Q: What does r²SCAN give for Ca4Ga2Ir3RuSi2 (space group Fmm2, No. 42)?
A: The mean distance from Ru to its 4 nearest neighbours is 2.444 Å.